DFT results

SnGe (F-43m), (110) surface, 10.8 Å film, hydrogen-capped by DFT (PBEsol) -> nucleus-to-nucleus film thickness excluding hydrogen atoms 8.556 angstrom, minimum pair distance r_min (H atoms omitted) 2.621 angstrom
HgZnSe2 (P63mc), (10-10) surface, 7.2 Å film by DFT (PBEsol) -> E_vac − E_VBM 5.35 eV
ordered InSe₀.₅S₀.₅ (P3m1), 2D form, layer number N = 1 by PBE+D3(BJ) (remark: doubtful) -> E_vac − E_VBM 6.28 eV
CoPdSi2 (P21), (001) surface, 4.6 Å film by DFT (LDA) (remark: doubtful: it includes the strain energy of another functional's geometry) -> surface formation energy 1.48 J m-2